Cu2O (space group Pn-3m), interstitial Sn, in the lowest form on its migration path
functional: r²SCAN
remark: a rival form or path lies close; not checked against measurements
lowest principal value of the elastic dipole tensor for q = +2, EF = E_VBM (positive = expansive): 15.1 eV
intermediate principal value of the elastic dipole tensor (positive = expansive) for charge state +2, Fermi level at the VBM: 16.6 eV
largest eigenvalue of the defect force-dipole tensor at charge +2, with the Fermi level at the valence band edge (positive when the defect expands the lattice): 18.5 eV

the reaction CH2CHCHCH* → CHCHCHCH* + H* on Si-terminated hexagonal MoSi2(10-11)
functional: r2SCAN+rVV10//rev-vdW-DF2
remark: not checked against measurements
ΔrE for separately adsorbed species: -0.24 eV

monoclinic (P21/c) Hf0.5Zr0.5O2 with Ca on 3.12% of the cation sites and compensating vacancies on 1.56% of the O sites, clamped to the polar phase's (111) plane at -1% biaxial strain, in its own lowest orientation, one quasi-random Zr16Hf15CaO63 cell
functional: r²SCAN
remark: not checked against measurements; the monoclinic phase is strongly distorted
ΔE vs. polar Pca21 film: 17.6 meV per formula unit

HfZrO4 (space group Cmmm), interstitial As
functional: r2SCAN with HSE06 band edges
remark: a lower state may be missing; the host's gap may be too narrow; the carriers probably lie mostly on the host's atoms
E(−1/−3) - E_VBM: 3.69 eV
E_CBM - E(−1/−3): 1.60 eV

Σ5 (001) twist grain boundary in fluorite NiSi2
functional: r²SCAN
remark: not checked against measurements; a lower structure may exist
grain boundary energy: 0.987 J/m²
excess volume per unit area: 0.32 Å

SrTiO3 (space group Pm-3m), cubic perovskite structure, in tension along [110], other stresses relaxed
functional: PBEsol
remark: not checked against measurements; in r2SCAN the structure is unstable, or nearly so, even before it's strained; earlier instabilities weren't tested
engineering tensile strain at peak stress: 42.5 %

an isolated pair of neutral Ne and Tl atoms, lowest electronic state found, relative to the separate atoms
functional: scalar-relativistic ωB97M-V
remark: not checked against measurements
interaction energy ΔE_int at 0.25 Å: 7794.9 eV
interaction energy ΔE_int at 0.3 Å: 5010.9 eV
interaction energy ΔE_int at 0.35 Å: 3382.8 eV
interaction energy ΔE_int at 0.4 Å: 2374.5 eV
interaction energy ΔE_int at 0.45 Å: 1709.5 eV
interaction energy ΔE_int at 0.5 Å: 1250.9 eV

β-Si3N4(0001) with 6.0 × 10¹⁴ cm⁻² OH and 6.0 × 10¹⁴ cm⁻² NH, tricarbonyl(trimethylenemethane)ruthenium adsorbed, cell footprint 1.50 nm², gas pressure set to 10 Pa
functional: transition-state theory on rev-vdW-DF2//r2SCAN+rVV10
remark: not checked against measurements; the slab has a lower form
log10 of the equilibrium fractional coverage by the intact molecule at 250 °C, ignoring reactions: -9.4